DFT results

(2×2)-O/Ru(0001) (0.25 ML, hcp hollow), surface O atom (bonded to 2 Ru, and to Ge of the adsorbate; 0.5 Å above the adsorbate-free surface's top heavy atom) beside reacted GeCl4 (split into Cl2Ge (on O and Ru) and 2 × Cl (on Ru)), adsorbed at a surface density of 0.99 × 10¹⁴ per cm² by PBEsol ΔSCF on r²SCAN+rVV10 geometries (remark: its lab check passed, but had no case like this; other products may be lower) → BE(O 1s) relative to the Fermi edge with single-line experimental calibration 530.04 eV
3C-SiC (F-43m) with B on 3.7% of the C sites (1.8×10²¹ cm⁻³), periodic array of neutral dopants, at the undoped r2SCAN lattice, no spin-orbit coupling by LAK on r²SCAN geometries (remark: not checked against measurements; its carriers are neither clearly free nor bound) → CBM energy of the doped crystal relative to the pristine CBM, after alignment at the host cores 0.077 eV, spectral weight PKm(k) of the conduction band edge state 99 %, boron character of the conduction band edge 1.3 %, exchange splitting of the conduction band minimum (minority minus majority spin) 0.000 eV
otherwise H-passivated Si(001)-(2 × 1) surface, reaction SnCl2(g) → SnCl2* (addition to dangling bonds; the Sn atom bridges the two sites) at the two atoms of one dimer (bare Ge and bare Ge), 2.36 nm² surface cell by r²SCAN+rVV10 (remark: this method missed its lab check on barriers; no saddle was found; the barrier from the intact adsorbed state is unknown) → activation barrier (from the start of the path) 0.00 eV
a-In-Ga-O (cation ratio In:Ga = 3:1), In atom (bonded to 5 O; to 6 O without the defect; 3.80 Å from the defect) at an O vacancy holding two H (charge +2; as one H on metal and a hydroxyl; the missing O was bonded to 1 In and 2 Ga; nearest metals In at 1.8 Å, Ga at 1.8 Å, Ga at 2.7 Å, Ga at 2.9 Å and Ga at 3.5 Å) by HSE06 on r²SCAN geometries (remark: such values missed their lab check, which had only other elements; a learned potential made the glass) → nuclear quadrupole interaction constant C_Q(¹¹⁵In) 363 MHz
amorphous InGaZnO4 of low density (5.24 g/cm³), Ga atom (bonded to 4 O; 3.41 Å from the defect) at interstitial H (charge -1; as a hydroxyl; nearest metals Zn at 2.5 Å, In at 2.7 Å, In at 2.7 Å, Zn at 3.1 Å and In at 3.3 Å) by r²SCAN (remark: such values missed their lab check; a learned potential made the glass; it may ionize in a larger cell; metals trap two of the electrons, and in HSE06 such forms are almost never as stable as charge +1; includes a lasting rearrangement of the glass) → C_Q (e²qQ/h) of ⁷¹Ga -16.4 MHz, ηQ 0.62
coherent epitaxial Pt film on Rh(111) by GGA-PBEsol (remark: the same calculation in r2SCAN+rVV10 missed its lab check on wetting) → energy cost per film atom of growing monolayer 1 from strain-free bulk metal (negative when wetting is favoured) -0.38 eV, ΔEf (ML 2) per atom vs. unstrained bulk metal 0.06 eV, ΔEf (ML 3) per atom vs. unstrained bulk metal 0.07 eV, surface energy change Δγ at 1 ML, with the film metal referenced to its bulk -0.97 J m-2, burial energy per atom of the first monolayer, below the substrate's top layer 0.46 eV
a-InGaZnO (In:Ga:Zn = 3:1:2), O atom (bonded to 2 In and 1 Zn; 3.01 Å from the defect) at an O vacancy holding two H (charge +2; as one H on metal and a hydroxyl; the missing O was bonded to 2 In, 1 Ga and 1 Zn; nearest metals In at 2.0 Å, In at 2.2 Å, Ga at 2.2 Å, Zn at 2.9 Å and Ga at 3.4 Å) by r²SCAN (remark: not checked against measurements; a learned potential made the glass; without the cell's charged background, about 0.2 eV higher per unit of positive charge; with the core hole its sign may differ) → initial-state oxygen 1s core-electron binding energy minus its mean value in the film without defects -0.44 eV, O 1s binding energy shift without final-state effects, relative to the same atom in the absence of the defect 0.23 eV
a-InGaZnO (In:Ga:Zn = 4:2:3), O atom (bonded to 1 In and 2 Ga at 1.83 to 2.26 Å), quenched sample no. 3, free of defects by r²SCAN (remark: such values missed their lab check; a learned potential made the glass) → nuclear quadrupole coupling constant C_Q of ¹⁷O 5.59 MHz, ηQ 0.51
isolated neutral Hf–Pb atom pair, in the lowest electronic state located by scalar-relativistic r²SCAN → HOMO energy at 0.45 Å -4.35 eV, HOMO energy at 0.5 Å -3.08 eV, HOMO energy at 0.6 Å -4.20 eV, HOMO energy at 0.7 Å -5.07 eV, HOMO energy at 0.8 Å -4.95 eV, HOMO energy at 0.9 Å -4.81 eV
pristine (010) facet of Pnma NiSi (smallest lattice constant b), Ge atom (bonded to 3 H, and to 2 Ni of the surface) of intact adsorbed GeH4, adsorbed at a surface density of 0.89 × 10¹⁴ per cm² by r²SCAN ΔSCF on r²SCAN+rVV10 geometries (remark: not checked against measurements; the thin slab distorts; the surface is metastable, as it has a lower form; partly dissociated, with a bond stretched by over 18%; a 3p hole stands in for the 3d one; at best metastable, as a reacted form is lower) → Ge 3d5/2 chemical shift from germanium bonded to 4 H in the free GeH₄ molecule, vacuum-referenced by adding the adsorbate-free surface's work function -2.26 eV, initial-state component of the Ge 3d5/2 XPS chemical shift with respect to Ge coordinated by 4 H in gaseous GeH₄, after addition of the adsorbate-free substrate's work function 0.99 eV, Ge 3d5/2 binding-energy shift due to final-state effects, relative to germanium bonded to 4 hydrogen atoms in gaseous GeH₄, after adding the work function of the surface without adsorbates -3.25 eV
gas-phase reaction AsH2(hmds) → AsH + SiMe3(NHSiMe3), hmds: bis(trimethylsilyl)amido by ωB97M-V//PBE0-D3(BJ) (remark: not checked against measurements) → 298 K reaction enthalpy 116.6 kJ mol⁻¹, G(products) − G(reactants) at 298 K and 1 bar 67 kJ mol⁻¹, G(products) − G(reactants) at 500 K and 1 bar 33 kJ mol⁻¹, G(products) − G(reactants) at 700 K and 1 bar 0.0 kJ mol⁻¹
CH₃N(CH)NH₂(ads) on Ni(111) by rev-vdW-DF2 (remark: this method missed its lab check) → formation energy referenced to gas-phase CH₄, NH₃ and H₂ 2.83 eV
reaction AlH(CH₃)₂Cl* + ScCl₂* → AlH(CH₃)Cl* + Sc(CH₃)Cl₂* on the Al/Sc-terminated Al₃Sc(111) surface by r²SCAN+rVV10//rev-vdW-DF2 (remark: this method puts whole depositions too far uphill) → energy of reaction with all species adsorbed separately -0.08 eV
anatase-type TiO₂ with Ti-site co-doping by 1 Al and 1 Sb per 8 formula units, stress-free P-42m cell, most stable atomic arrangement found by DD-PBE0 on r²SCAN+rVV10 geometries (remark: not checked against measurements) → calculated VBM–CBM gap 3.71 eV
isolated neutral H–Au atom pair, lowest-lying state found, measured from the free-atom dissociation limit by scalar-relativistic MP2 (remark: not checked against measurements) → potential energy of interaction with the atoms 0.7 Å apart 38.43 eV, potential energy of interaction with the atoms 0.8 Å apart 20.47 eV, potential energy of interaction with the atoms 0.9 Å apart 10.11 eV, potential energy of interaction with the atoms 1 Å apart 4.032 eV, potential energy of interaction with the atoms 1.1 Å apart 0.473 eV, potential energy of interaction with the atoms 1.2 Å apart -1.545 eV
W(NtBu)2(NMe2)2 adsorbed on bare W(110), coverage 0.67 per nm², reacted: split into WC10H24N3 (on W) and C2H6N (on W), 1 W-N bond opened by rev-vdW-DF2 (remark: the same calculation in r2SCAN+rVV10 missed its lab check; other products may be lower) → adsorption energy with surface reaction, referenced to the gas-phase molecule (exothermic negative) -4.92 eV
K (single atom) / free-standing pristine 1L 1H-MoS₂ by HSE06+rVV10 on r²SCAN+rVV10 geometries (remark: the same calculation in r2SCAN+rVV10 missed its lab check) → binding energy at the global-minimum site with respect to the free atom, positive if bound 1.91 eV, ETS (through-sheet penetration, free atom = 0) 8.42 eV
the reaction CH3CC* → CH2CC* + H* on Si-terminated tetragonal MoSi2(112) by harmonic transition-state theory on optB88-vdW//rev-vdW-DF2 (remark: the same calculation in rev-vdW-DF2 missed its lab check on barriers; the surface itself rearranges) → log10 of the forward rate constant in s⁻¹ at 200 °C -3.8, log10 of the forward rate constant in s⁻¹ at 300 °C -0.8, log10 of the forward rate constant in s⁻¹ at 400 °C 1.2, log10 of the reverse rate constant in s⁻¹ at 300 °C, per site at unit coverages 2.1
CH₃-terminated α-cristobalite SiO₂(101) (4.9 Si-CH₃/nm²) by r²SCAN on r²SCAN+rVV10 geometries → out-of-plane ε∞ in the middle of a thin slab 2.2
diamond cubic Si [Fd-3m], Se on Si's site next to a vacancy of Si, charge -1, spin 1/2, about Cs symmetry, nucleus: Si with 4 Si at 2.37 to 2.43 Å, 2.43 Å from the atom with the most spin, mean of 2 alike by r²SCAN on HSE06 geometries (remark: sensitive to the k-mesh; rough, as it's sensitive to the k-mesh; the isotropic part lacks core polarization) → ²⁹Si isotropic hyperfine coupling constant -54.2 MHz, ²⁹Si dipolar hyperfine coupling T (A∥ = a_iso + 2T) -5.81 MHz
Si-doped polar orthorhombic Hf₀.₅Zr₀.₅O₂ (Pca2₁) with Si on 6.25% of cation sites, in-plane lattice fixed to the polar phase's (111) plane at -2% biaxial strain, most stable orientation of this phase, one Hf₁₅Zr₁₅Si₂O₆₄ special quasirandom structure by GGA-PBEsol (remark: not checked against measurements) → calculated VBM–CBM gap (counting any defect levels) 4.03 eV
gaseous NbOF3⁻, doublet, anion of: trifluorooxoniobium by ωB97X-D3(BJ) → Hirshfeld charge on Nb 0.68 e, Hirshfeld charge on O -0.55 e, minimum Hirshfeld charge on a single F atom -0.39 e, maximum Hirshfeld atomic charge q_max(F) -0.37 e, Hirshfeld spin density on Nb 0.86, Hirshfeld spin density on O 0.03
the aqueous equilibrium [Fe(H2O)6]³⁺ + C2H6O2 ⇌ [Fe(C2H6O2)(H2O)4]³⁺ + 2 H2O, ligand, in any protonation state: ethylene glycol by r²SCAN-D4/SMD//B3LYP-D4 with no outer waters (remark: the same calculation in ωB97M-V/SMD missed its lab check; the method's mean absolute error on like measurements is 8.8 log units) → decadic logarithm of the complexation constant at 25 °C 0.9
initially bare InP(110), after adsorbing 8.2 H per nm², reaction H(g) → H(surface), 1.47 nm² cell by r²SCAN+rVV10 (remark: this method missed its lab check on metals) → mean ΔE_rxn from zero up to this coverage -2.57 eV